Compound  Space group  System  Method  Result
NiTiF₆  R-3  temperature: 300 K  r2SCAN+U  intragrain lattice thermal conductivity along a for a grain size of 100 nm 4.5 W/(m K); lattice thermal conductivity along the b axis within a single 100 nm grain 4.5 W/(m K); lattice thermal conductivity along the c axis within a single 100 nm grain 6.2 W/(m K)
BaSn(BO3)2  R-3  -  r2SCAN  averaged Ba self-IFC 92 N/m; averaged Sn self-IFC 447 N/m; averaged B self-IFC 615 N/m; averaged O self-IFC 329 N/m
C₁₂H₆N₄O₂Zn  Pc  -  r2SCAN and r2SCAN+rVV10  total (electronic + ionic) dielectric constant 4.1
stannite CuZn₂InS₄  -  -  r2SCAN  maximum thickness-shear electromechanical coupling coefficient k² 1.0 %; maximum e31,f 0.23 C/m²; maximum energy harvesting figure of merit 0.6 GPa